{"compound": "Hf0.59Al0.41O1.79 glass", "method": "r2SCAN+rVV10", "remark": "a learned potential made the glass; this method failed its lab check; its conductivities tend to be low", "thermal conductivity (Allen-Feldman, 100 K) [W/(m K)]": 0.381, "thermal conductivity (Allen-Feldman, 150 K) [W/(m K)]": 0.563, "thermal conductivity (Allen-Feldman, 200 K) [W/(m K)]": 0.710, "thermal conductivity (Allen-Feldman, 250 K) [W/(m K)]": 0.822, "thermal conductivity (Allen-Feldman, 400 K) [W/(m K)]": 1.01, "thermal conductivity (Allen-Feldman, 500 K) [W/(m K)]": 1.07}
{"compound": "amorphous Si59Ge24Al17 oxide", "method": "r2SCAN+rVV10", "remark": "a learned potential made the glass; this method failed its lab check; its conductivities tend to be low", "thermal conductivity (Allen-Feldman, 600 K) [W/(m K)]": 0.911}
{"compound": "Se0.48Te0.47Sb0.05 glass", "method": "r2SCAN+rVV10", "remark": "a learned potential made the glass; this method failed its lab check; its conductivities tend to be low", "thermal conductivity (Allen-Feldman, 600 K) [W/(m K)]": 0.146}
{"compound": "In0.4Sn0.23Zn0.23W0.14O1.71 glass", "method": "r2SCAN+rVV10", "remark": "a learned potential made the glass; this method failed its lab check; its conductivities tend to be low", "thermal conductivity (Allen-Feldman, 600 K) [W/(m K)]": 0.781}
{"compound": "amorphous Hf78Si22 oxide", "method": "r2SCAN+rVV10", "remark": "a learned potential made the glass; this method failed its lab check; its conductivities tend to be low", "thermal conductivity (Allen-Feldman, 600 K) [W/(m K)]": 0.834}
{"compound": "amorphous Si54B34C12 at 2.315 g/cm³", "method": "r2SCAN+rVV10", "remark": "a learned potential made the glass; this method failed its lab check; its conductivities tend to be low", "thermal conductivity (Allen-Feldman, 600 K) [W/(m K)]": 0.900}
{"compound": "amorphous Hf66Ba18Al16 oxide", "method": "r2SCAN+rVV10", "remark": "a learned potential made the glass; this method failed its lab check; its conductivities tend to be low", "thermal conductivity (Allen-Feldman, 100 K) [W/(m K)]": 0.343, "thermal conductivity (Allen-Feldman, 150 K) [W/(m K)]": 0.465, "thermal conductivity (Allen-Feldman, 200 K) [W/(m K)]": 0.558, "thermal conductivity (Allen-Feldman, 250 K) [W/(m K)]": 0.626, "thermal conductivity (Allen-Feldman, 400 K) [W/(m K)]": 0.738, "thermal conductivity (Allen-Feldman, 500 K) [W/(m K)]": 0.773}
{"compound": "melt-quenched amorphous SiO₂–Al₂O₃–P₂O₅ (90.1 mol% SiO₂, 5.5 mol% Al₂O₃, 4.4 mol% P₂O₅)", "method": "r2SCAN+rVV10", "remark": "a learned potential made the glass; this method failed its lab check; its conductivities tend to be low", "thermal conductivity (Allen-Feldman, 100 K) [W/(m K)]": 0.466, "thermal conductivity (Allen-Feldman, 150 K) [W/(m K)]": 0.650, "thermal conductivity (Allen-Feldman, 200 K) [W/(m K)]": 0.779, "thermal conductivity (Allen-Feldman, 250 K) [W/(m K)]": 0.872, "thermal conductivity (Allen-Feldman, 400 K) [W/(m K)]": 1.04, "thermal conductivity (Allen-Feldman, 500 K) [W/(m K)]": 1.10}
{"compound": "La0.52Hf0.48O1.74 glass", "method": "r2SCAN+rVV10", "remark": "a learned potential made the glass; this method failed its lab check; its conductivities tend to be low", "thermal conductivity (Allen-Feldman, 600 K) [W/(m K)]": 0.829}
{"compound": "amorphous Sn78Zn15Ga7 oxide", "method": "r2SCAN+rVV10", "remark": "a learned potential made the glass; this method failed its lab check; its conductivities tend to be low", "thermal conductivity (Allen-Feldman, 100 K) [W/(m K)]": 0.431, "thermal conductivity (Allen-Feldman, 150 K) [W/(m K)]": 0.575, "thermal conductivity (Allen-Feldman, 200 K) [W/(m K)]": 0.676, "thermal conductivity (Allen-Feldman, 250 K) [W/(m K)]": 0.747, "thermal conductivity (Allen-Feldman, 400 K) [W/(m K)]": 0.859, "thermal conductivity (Allen-Feldman, 500 K) [W/(m K)]": 0.893}
{"compound": "silicon zirconium oxynitride glass (Zr/(Si+Zr) = 0.09, N/(N+O) = 0.5)", "method": "r2SCAN+rVV10", "remark": "a learned potential made the glass; this method failed its lab check; its conductivities tend to be low", "thermal conductivity (Allen-Feldman, 600 K) [W/(m K)]": 1.27}
{"compound": "Te0.82Si0.18 glass", "method": "r2SCAN+rVV10", "remark": "a learned potential made the glass; this method failed its lab check; its conductivities tend to be low", "thermal conductivity (Allen-Feldman, 600 K) [W/(m K)]": 0.126}
{"compound": "Si0.5Al0.4Ti0.1O1.8 glass", "method": "r2SCAN+rVV10", "remark": "a learned potential made the glass; this method failed its lab check; its conductivities tend to be low", "thermal conductivity (Allen-Feldman, 100 K) [W/(m K)]": 0.473, "thermal conductivity (Allen-Feldman, 150 K) [W/(m K)]": 0.682, "thermal conductivity (Allen-Feldman, 200 K) [W/(m K)]": 0.832, "thermal conductivity (Allen-Feldman, 250 K) [W/(m K)]": 0.941, "thermal conductivity (Allen-Feldman, 400 K) [W/(m K)]": 1.13, "thermal conductivity (Allen-Feldman, 500 K) [W/(m K)]": 1.20}
{"compound": "Ta0.59Sr0.18Zr0.18Si0.05O2.11 glass", "method": "r2SCAN+rVV10", "remark": "a learned potential made the glass; this method failed its lab check; its conductivities tend to be low", "thermal conductivity (Allen-Feldman, 600 K) [W/(m K)]": 0.774}
{"compound": "Ti0.65Ga0.13La0.12Hf0.1O1.88 glass", "method": "r2SCAN+rVV10", "remark": "a learned potential made the glass; this method failed its lab check; its conductivities tend to be low", "thermal conductivity (Allen-Feldman, 100 K) [W/(m K)]": 0.458, "thermal conductivity (Allen-Feldman, 150 K) [W/(m K)]": 0.666, "thermal conductivity (Allen-Feldman, 200 K) [W/(m K)]": 0.819, "thermal conductivity (Allen-Feldman, 250 K) [W/(m K)]": 0.929, "thermal conductivity (Allen-Feldman, 400 K) [W/(m K)]": 1.11, "thermal conductivity (Allen-Feldman, 500 K) [W/(m K)]": 1.16}
{"compound": "Si0.56Mg0.39Ti0.05O1.61 glass", "method": "r2SCAN+rVV10", "remark": "a learned potential made the glass; this method failed its lab check; its conductivities tend to be low", "thermal conductivity (Allen-Feldman, 100 K) [W/(m K)]": 0.489, "thermal conductivity (Allen-Feldman, 150 K) [W/(m K)]": 0.711, "thermal conductivity (Allen-Feldman, 200 K) [W/(m K)]": 0.864, "thermal conductivity (Allen-Feldman, 250 K) [W/(m K)]": 0.972, "thermal conductivity (Allen-Feldman, 400 K) [W/(m K)]": 1.15, "thermal conductivity (Allen-Feldman, 500 K) [W/(m K)]": 1.21}